formula	symmetry	functional	remark	E$_{mix}$ (ref. Sr$_2$AlNbO$_6$ and Ba$_2$AlNbO$_6$, both P4/mmm) [meV atom⁻¹]
BaSr$_3$Al$_2$Nb$_2$O$_{12}$	I4mm	DFT-PBEsol	doubtful: the cell and its end members may not have kept one structure	1.918